DFT results

1. Al1 In2 N5 Y2 (space group No. 166), +3% shear strain between [0001] and [11-20]: r²SCAN lowest optical phonon at the zone centre (negative if imaginary) 75.72 cm⁻¹, mean electronic relative permittivity 7.792, long-wavelength refractive index (mean over directions) 2.791
2. chalcopyrite copper gallium diselenide (space group No. 122): DFT-LDA energy of formation -0.39 eV per atom [experimental value: formation enthalpy -316.6 kJ/mol]
3. Bi1 Cs1 Mg1 (space group No. 129): HSE volume 38.8 Å³ per atom
4. Cd3 Mg2 Se1 Te4 (space group No. 160): PET-MAD-S 1.6 (machine-learned potential) elastic constant C44 11.11 GPa, Poisson's ratio (Hill average) 0.348, longitudinal speed of sound in a polycrystal 3.380 km/s, transverse speed of sound in a polycrystal 1.630 km/s, elastic Debye temperature 169.7 K
5. Cr1 Hf2 Mn3 (space group No. 166), +1.5% uniaxial strain along [1-100]: MACE-MPA-0 (machine-learned potential) energy relative to the unstrained cell 1.884 meV/atom, uniaxial stress, positive in tension 2.833 GPa
6. Cu2 Mg1 Se1 Sn1 Te3 (space group No. 8): PET-OMat-S (machine-learned potential) shear modulus (Hill average) 17.77 GPa, Young's modulus (Hill average) 47.10 GPa, Poisson's ratio (Hill average) 0.325, longitudinal speed of sound in a polycrystal 3.623 km/s, transverse speed of sound in a polycrystal 1.844 km/s, elastic Debye temperature 200.1 K
7. Al3 In4 P6 Sb1 (space group No. 8), +3% shear strain between [001] and [010]: HSE theoretical smallest direct gap 1.767 eV, energy relative to the unstrained cell 3.230 meV/atom, shear stress 1.413 GPa
8. Ba3 Hf2 O7 (space group No. 139): HSE theoretical smallest direct gap 5.278 eV
9. pyrite-type SiN2, +0.5% uniaxial strain along [110]: GFN1-xTB (tight binding) theoretical smallest direct gap 6.970 eV
10. Al3 Sc2 Zn1 (space group No. 166), +1.5% biaxial strain in the (0001) plane: AM05 volume 17.8 Å³ per atom
11. Ba2 Ga4 In1 Mg1 Zn2 (space group No. 21), -1.5% biaxial strain in the (001) plane: TASK (remark: doubtful) density of states within about 0.2 eV of the Fermi level 0.361 states/eV per atom
12. Hf5Ta3V4 (space group I4mm): HSE energy of formation 0.13 eV per atom
13. C3 Ta3 Ti2 W1 (space group No. 156): r²SCAN density of states within about 0.2 eV of the Fermi level 0.597 states/eV per atom
14. At1 H2 Na3 (space group No. 139): r²SCAN volume 21.1 Å³ per atom
15. Nb4 S1 Se5 Te2 (space group No. 1): rVV10 theoretical band gap 0.00 eV
16. Ni3 Pd2 Sn2 (space group No. 166): r²SCAN density of states within about 0.2 eV of the Fermi level 0.576 states/eV per atom
17. O1 Se2 (space group No. 5): MACE-MPA-0+D3(BJ) (machine-learned potential) energy of formation -0.18 eV per atom
18. La2CaAl (space group P4/mmm): r²SCAN density 4.108 g/cm³, mean distance to the nearest neighbour 3.373 Å, mean distance from the La site to its 13 nearest neighbours 3.701 Å
19. Nb4 Si4 Ta1 Ti1 (space group No. 83), +1% biaxial strain in the (001) plane, other dimensions held: GGA-PBEsol density of states within about 0.2 eV of the Fermi level 0.570 states/eV per atom, energy relative to the unstrained cell 4.619 meV/atom, mean in-plane stress, positive in tension 4.667 GPa
20. MgGeN2 (space group P3m1): AM05 elastic constant C33 279.2 GPa, elastic constant C44 55.69 GPa, Poisson's ratio (Hill average) 0.276, longitudinal speed of sound in a polycrystal 7.345 km/s, transverse speed of sound in a polycrystal 4.089 km/s, elastic Debye temperature 592.4 K
21. As4 Pd4 Zr3 (space group No. 121): HSE mean electron mass 0.39 electron masses
22. Al2 Ca1 Se4 (space group No. 121): r²SCAN density 3.396 g/cm³, mean distance to the nearest neighbour 2.467 Å, lattice constant a 5.450 Å, lattice constant c 13.50 Å, mean distance from the Ca site to its 4 nearest neighbours 2.832 Å
23. Ag2 Na4 O1 Rb2 S3 (space group No. 6): r²SCAN (remark: doubtful: the cell and its end members may not have kept one structure) energy of mixing from RbNa2AgO2 and RbNa2AgS2 in the Pnnm structure 20.09 meV/atom
24. Ag2 Ca1 S1 Se3 Si1 (space group No. 1): DFT-LDA (remark: doubtful: it relaxed to a cell whose proportions differ from the given one's by over 8%) energy of mixing from CaAg2SiSe4 and CaAg2SiS4 in the I222 structure 1.484 meV/atom